DFT results

Pb2SnLa (space group P4/mmm) by DFT (PBE) -> mass per unit volume 9.328 g/cm³, average nearest-neighbor distance ⟨d_NN⟩ 3.480 angstrom, lattice constant a 4.922 angstrom, cell length c 4.938 angstrom, average distance between Pb and its 12 nearest neighbours 3.484 angstrom, average distance between Sn and its 12 nearest neighbours 3.484 angstrom
Ta2HfSi6(001) surface (space group C222), d_slab = 13.3 Å by DFT (PBEsol) -> DOS within ~0.2 eV of E_F 0.501 states/eV per atom
ordered In0.4Ga0.6P0.4As0.6 (space group Cm), neutral arsenic-on-gallium antisite (As_{Ga}) (next to 2 As and 2 P), 30-atom simulation cell, with respect to the elemental phases by PET-OMat-S (machine-learned potential) -> formation energy E_f 1.92 eV
In3P2As (space group P3m1), neutral indium vacancy (V_{In}) (next to 4 P), 24-atom simulation cell, with respect to the elemental phases by MACE-MPA-0 (machine-learned potential) -> formation energy E_f 3.07 eV